{"compound": "O vacancy in the vicinity of the a-InGaZnO₄/a-Al₂O₃ interface", "system": "0.2 Å from interface 1 in a-InGaZnO₄, coordinated by 1 Al, 1 Ga and 1 Zn", "method": "HSE06", "remark": "one site in one model; a lower structure may be missing; this method missed its lab check", "effective Hubbard correlation energy U of the defect at charge +1 [eV]": -1.18}
{"compound": "gas-phase reaction IrCp(CO)2 → Ir(CO)2 + Cp", "method": "ωB97M-V//PBE0-D3(BJ)", "remark": "not checked against measurements; spin-orbit coupling is treated only roughly", "enthalpy of reaction at 298 K [kJ/mol]": 385.6}
{"compound": "NiSi(010) (clean surface, Pnma indexing, b = shortest axis)", "system": "O atom (bonded to Ru, and to Si of the surface; one of 3 alike) of intact adsorbed RuO4, surface coverage 0.89 nm⁻²", "method": "r2SCAN+rVV10", "remark": "the thin slab distorts; the surface is metastable, as it has a lower form; partly dissociated, with a bond stretched by over 18%; at best metastable, as a reacted form is lower", "r(O-Ru) [angstrom]": 2.02, "interatomic distance of the O-Si bond (adsorbate to substrate) [angstrom]": 1.61, "vertical distance above the highest heavy atom of the adsorbate-free surface [angstrom]": 1.7}
{"compound": "a-InGaZnO₄ (cooling rate 270 K/ps)", "system": "O atom (neighbours In at 2.05 Å (which has 5 O), In at 2.08 Å (5 O), Zn at 2.14 Å (5 O)), defect-free quenched configuration #4, spectral broadening 1 eV, measured ZnO peak used as the energy calibration standard", "method": "r2SCAN with half a core hole", "remark": "not checked against measurements; a learned potential made the glass", "maximum cross-section σ_max of the 1st of 3 O K-edge absorption peaks [Mb]": 1.06, "O K-edge XAS peak cross-section (peak 2 of 3) [Mb]": 0.75, "σ_abs at the 3rd of 3 O K-edge peaks [Mb]": 0.75}
{"compound": "regular Si-O bond near the interface of HfO2/SiO2 on Si0.75Ge0.25(001) strained to Si", "system": "0.5 Å into the amorphous SiO2 from interface 1, the upper (001) face of Si0.75Ge0.25 against SiO2, total charge 0, reaction: Si-O + H2 → Si-H + H-O", "method": "HSE06", "remark": "one path at one site in one model; may include a change elsewhere in the stack; the reactants have a lower arrangement; not checked against measurements", "Ea,fwd [eV]": 1.89, "ΔE = E_final − E_initial [eV]": 0.85}
{"compound": "a-In–Ga–Zn–O with cation ratio In:Ga:Zn = 1:1:4", "system": "Zn atom (bonded to 4 O; 3.59 Å from the defect) at an O vacancy holding one H (charge +1; as H on metal; the missing O was bonded to 4 Zn; nearest metals Zn at 2.1 Å, Zn at 2.3 Å, Zn at 2.4 Å, Zn at 2.6 Å and Zn at 3.3 Å)", "method": "LAK on r2SCAN geometries", "remark": "such values missed their lab check; a learned potential made the glass; includes a lasting rearrangement of the glass", "⁶⁷Zn quadrupolar coupling constant C_Q [MHz]": -22.9}
{"compound": "alpha-quartz silicon dioxide", "space_group": "P3₂21", "system": "complex formed by fluorine in an interstitial position and hydrogen in an interstitial position, charge -1, spin 1/2, about C1 symmetry, nucleus: O with 2 Si at 1.60 to 1.62 Å, 2.57 Å from the atom with the most spin, the lower in isotropic coupling's size of 2 such", "method": "r2SCAN on HSE06 geometries", "remark": "this charge is never the stable one; in a test radical the isotropic part was over 25% off the all-electron value", "¹⁷O isotropic hyperfine coupling constant [MHz]": -7.06, "anisotropic ¹⁷O hyperfine coupling constant b (A∥ = a + 2b) [MHz]": -2.71}
{"compound": "a-In–Ga–Zn–O with cation ratio In:Ga:Zn = 1:3:2", "system": "Zn atom (neighbours O at 1.87, 1.97, 1.99 and 2.00 Å; nearest metal Zn at 3.08 Å; 2.41 Å from the defect) at interstitial H (charge +1; as a hydroxyl; nearest metals Zn at 2.4 Å, In at 2.4 Å, Zn at 2.5 Å, Zn at 2.7 Å and Zn at 2.7 Å)", "method": "r2SCAN", "remark": "such values missed their lab check; a learned potential made the glass", "⁶⁷Zn quadrupolar coupling constant C_Q [MHz]": 32.2, "ηQ": 0.40}
{"compound": "substitutional H on an O site in amorphous indium tin oxide (In/Sn = 9/1)", "system": "charge: +1, H–Sn bond: 1.81 Å, H–In bond: 2.07 Å, nearest O to H: 2.43 Å", "method": "r2SCAN", "remark": "a learned potential made the glass; this method's wavenumbers just missed their lab check", "maximum harmonic vibrational wavenumber of H [cm^-1]": 1656, "QB(H) [e]": -0.46}
{"compound": "bare W(110) slab", "system": "Mo(CO)6 adsorbed on a full inhibitor layer of N,N-dimethylaniline (bound by PhNMe2 → C8H10N* + ½ H2; 2.0 per nm²), less one molecule per cell,, 1.48 nm² supercell", "method": "r2SCAN+rVV10", "remark": "not checked against measurements; the adsorbed molecule has taken so much charge that it has all but reacted", "molecular E_ads, negative for exothermic adsorption [eV]": -5.28}
{"compound": "gas-phase addition pathway from MoOF₄ + HCl to Mo(OH)ClF₄", "method": "PW6B95-D3(BJ)//ωB97X-D3(BJ)", "remark": "not checked against measurements", "activation enthalpy at 298 K relative to the separated reactants on the singlet surface [kJ/mol]": 106.1}
{"compound": "excess In atom dissolved in methylated organosilicate (SiCOH), one –CH3 per Si", "system": "EF = Eg/2 above the VBM", "method": "r2SCAN+rVV10 on r2SCAN geometries", "remark": "not checked against measurements; the glass is a bond-switching model", "energetically favored charge state [e]": 1}
{"compound": "elementary step C₂H₂* → 2CH* on the Mo(321) surface", "method": "optB88-vdW//rev-vdW-DF2", "remark": "the same calculation in rev-vdW-DF2 missed its lab check", "Ea from the adsorbed reactant [eV]": 1.31, "transition-state level on the energy profile, with the gas-phase reactant as zero [eV]": -2.37}
{"compound": "gaseous tris(cyclopentadienyl)yttrium (YCp3)", "system": "C atom (bonded to H, 2 C and Y; one of 15 alike), one molecule in free space", "method": "RPBE ΔSCF on r2SCAN+rVV10 geometries", "remark": "its lab check passed, but lacked some of these elements", "C 1s CEBE (vs. vacuum, calibrated to one measured line) [eV]": 289.54, "C 1s chemical shift referenced to the carbon atom bonded to 4 H in the free CH₄ molecule [eV]": -1.30}
{"compound": "adsorbed SiHBr on Si-terminated NbSi₂(101̄2)", "method": "rev-vdW-DF2", "minimum Si(ads)-Si(surf) bond distance [angstrom]": 2.46, "d(Si_ads–Nb_surf), shortest [angstrom]": 2.55, "d(H_ads–Nb_surf), shortest [angstrom]": 1.91, "Si–H bond length in the adsorbate [angstrom]": 1.74, "Si–Br bond length in the adsorbate [angstrom]": 2.25}
{"compound": "reaction Ti(NH2)CpCl3* → TiCpCl3* + NH2* on N/Ti-terminated TiN(100)", "method": "harmonic transition-state theory on optB88-vdW//rev-vdW-DF2", "remark": "the same calculation in rev-vdW-DF2 missed its lab check on barriers", "log10 of the rate constant of the forward reaction in s⁻¹ at 200 °C": -1.0, "log10 of the rate constant of the forward reaction in s⁻¹ at 300 °C": 1.5, "log10 of the rate constant of the forward reaction in s⁻¹ at 400 °C": 3.3, "common logarithm of the rate constant of the back reaction in s⁻¹ per site, at 300 °C and unit coverages": 9.5}
{"compound": "gas-phase dissociation MoO2Cl2(NHMe2)⁻ → MoO2Cl(NHMe2)⁻ + Cl", "method": "ωB97M-V//ωB97X-D3(BJ)", "remark": "not checked against measurements; far from the other functionals", "dissociation energy (T = 0 K) [eV]": 4.22}
{"compound": "otherwise hydrogen-covered germanium (110) face", "system": "band of the Ge-H stretch of GeH bonded to three Ge (one mode per cell) at the reacting site before the step SiH4(g) → SiH3* + H* (at two bonded surface atoms (bare Ge and bare Ge)), cell area 1.4 nm²", "method": "rev-vdW-DF2", "ν̃_harm [cm^-1]": 1924}
{"compound": "YAu₂Si₂", "space_group": "I4/mmm", "method": "r2SCAN + Boltzmann transport", "remark": "this method missed its lab check", "ρph along the a axis at 373 K [μΩ·cm]": 23.9, "phonon-limited electrical resistivity along c at 373 K [μΩ·cm]": 22.4, "phonon-limited electrical resistivity at 373 K, averaged over directions [μΩ·cm]": 23.4}
{"compound": "Pt(111) bearing 5.6 terrace Cl per nm²", "system": "etch step *PtCl3 + *Cl → PtCl4(g) (the Pt is an adatom, and takes Cl from the terrace), 1.07 nm² surface cell", "method": "RPBE//r2SCAN+rVV10", "remark": "not checked against measurements; a higher saddle may lie on the way; its electronic state is in doubt; the open-shell product is less sure", "overall barrier height with desorption, max(Ej − Ei) for state j after state i [eV]": 1.73}
{"compound": "aqueous conversion of [NbO(H3SiO4)(OH)3(H2O)]⁻ (distorted octahedral, singlet, ligand bound by 1 O, protonated at O ×3) to [NbO(H2SiO4)(OH)2(H2O)]⁻ (octahedral, singlet, ligand bound by 2 O, protonated at O ×2)", "system": "balanced by liquid water; ligand, in any protonation state: silicate", "method": "PBE0-D3(BJ)/SMD//B3LYP-D4 with no outer waters", "remark": "not checked against measurements", "standard Gibbs energy change at 25 °C [kJ/mol]": 13.0}
{"compound": "monoclinic HfO2(001) on amorphous SiO2", "system": "Si atom (bonded to 3 O at 1.63 to 1.64 Å and 1 Si at 2.30 Å; 1.4 Å from the defect's centre; 3.8 Å into the amorphous SiO2 from the interface) at an O vacancy (charge 0; 3.5 Å into the amorphous SiO2 from the interface) in a stack", "method": "r2SCAN ΔSCF on HSE06 geometries", "remark": "atoms' shifts narrowly missed their lab check; one small model of the interface; the frozen core made Si's shifts 12% too large in test molecules", "ΔEB(Si 2p) referenced to the average line position inside the a-SiO₂ layer without the defect [eV]": -1.15}
{"compound": "CH₃⁺ + CCl₃ + 2e⁻ fragmentation channel of gas-phase CH₃CCl₃ under electron impact", "system": "parent molecule: 1,1,1-trichloroethane", "method": "r2SCAN-D4//ωB97X-D3(BJ)", "0 K thermochemical threshold energy [eV]": 13.40}
{"compound": "the reaction CH2CNCH* → CHCNCH* + H* on Al/Ir-terminated IrAl(110)", "method": "harmonic transition-state theory on optB88-vdW//rev-vdW-DF2", "remark": "the same calculation in rev-vdW-DF2 missed its lab check on barriers", "log10 of the rate constant of the forward reaction in s⁻¹ at 200 °C": 8.0, "log10 of the rate constant of the forward reaction in s⁻¹ at 300 °C": 8.9, "log10 of the rate constant of the forward reaction in s⁻¹ at 400 °C": 9.5, "common logarithm of the rate constant of the back reaction in s⁻¹ per site, at 300 °C and unit coverages": 7.0}
{"compound": "fcc Cu Σ5 (310)[001] symmetric tilt grain boundary", "method": "PBEsol", "remark": "the same calculation in r2SCAN missed its lab check", "GB energy [J/m^2]": 1.017}
{"compound": "a-In–Ga–Zn–O with cation ratio In:Ga:Zn = 2:3:1", "system": "In atom (with a share of the trapped electrons; neighbours O at 2.08, 2.15 and 2.20 Å; nearest metal Ga at 2.75 Å; 1.77 Å from the defect) at an O vacancy (charge 0; the missing O was bonded to 1 In and 3 Ga; nearest metals In at 1.8 Å, Ga at 2.0 Å, Ga at 2.3 Å, Ga at 2.3 Å and Zn at 3.5 Å)", "method": "LAK on r2SCAN geometries", "remark": "such values missed their lab check, which had only other elements; a learned potential made the glass", "¹¹⁵In C_Q [MHz]": -298, "ηQ": 0.69}
{"compound": "wurtzite-structure AlN with 16.7% of its cation sites occupied by La", "system": "(0001) film, equibiaxial strain +2%, one SQS realization, cell contents Al₄₀La₈N₄₈", "method": "HSE06 on r2SCAN+rVV10 geometries", "remark": "this method missed its lab check", "theoretical band gap (counting any defect levels) [eV]": 3.6}
{"compound": "K₄P₃", "space_group": "Cmcm", "system": "r²SCAN geometry, a < b < c setting", "method": "PBEsol + Boltzmann transport with a constant relaxation time", "remark": "the same calculation in r2SCAN missed its lab check on Hall coefficients for a constant mean free path; without dispersion, so weakly bound layers or chains may lie too far apart; a component's sign depends on the scattering that is assumed; so anisotropic that a polycrystal's value can lie far from the mean; numerically unsure, as it hardly conducts in one direction", "ordinary Hall effect (OHE) coefficient in a weak a-axis magnetic field at 295 K (negative for electrons) [×10⁻¹⁰ m³/C]": 102, "weak-field ordinary Hall coefficient at 295 K with the magnetic field along the b axis [×10⁻¹⁰ m³/C]": -22.9, "weak-field ordinary Hall constant at 295 K for a c-axis field (positive if hole-like) [×10⁻¹⁰ m³/C]": 4.70, "orientationally averaged weak-field ordinary Hall coefficient at 295 K [×10⁻¹⁰ m³/C]": 28.0}
{"compound": "Si₄O₅N₂ layer on the (001) surface of silicon", "system": "Si atom (bonded to 1 H at 1.57 Å and 3 Si at 2.39 to 2.44 Å; bonded to the added H; 1.5 Å into the Si from the interface) at interstitial H (charge -1; 0.7 Å into the Si from the interface) in a stack", "method": "r2SCAN ΔSCF on HSE06 geometries", "remark": "atoms' shifts narrowly missed their lab check; one small model of the interface; the frozen core made Si's shifts 12% too large in test molecules", "defect-induced shift in the Si 2p binding energy of the same atom [eV]": -0.46}
{"compound": "Si(001)-(2×1), bare except at the reaction site", "system": "reaction H* + H* → H2(g) (recombinative desorption) at neighbouring atoms of two dimers in one row (Si-H and Sn-H), 2.36 nm² surface cell", "method": "r2SCAN+rVV10", "remark": "not checked against measurements; a state with two lone dangling bonds may have a lower, spin-polarized form; includes a rearrangement after desorption", "desorption energy of the gaseous product [eV]": -0.17}
{"compound": "the transition state of the gas-phase reaction HN(CH3)2 + Si(NH2)4 → NH3 + Si(NH2)3(N(CH3)2)", "system": "singlet path; second reactant: a molecular model of an amino group; surface modeled: silicon nitride", "method": "ωB97X-D3(BJ)", "d(H–N) of the breaking bond [angstrom]": 1.26, "MBO(H–N) for the breaking bond": 0.45, "d(Si–N) of the breaking bond [angstrom]": 2.07, "MBO(Si–N) for the breaking bond": 0.67, "forming H–N bond length [angstrom]": 1.32, "Mayer bond order of the forming H-N bond": 0.47}
{"compound": "Rh interstitial in a-Ru₅₀Ta₅₀", "system": "geometry-optimized from the largest cavities, site average", "method": "r2SCAN", "remark": "a learned potential made the glass", "Bader charge of Rh at its equilibrium site [e]": -0.93, "QTAIM atomic volume of Rh at the equilibrium position [Å^3]": 16.8, "on-site magnetic moment of rhodium in its relaxed configuration [Bohr magnetons]": 0.0, "nearest-neighbour distance from Rh at its equilibrium position [angstrom]": 2.47}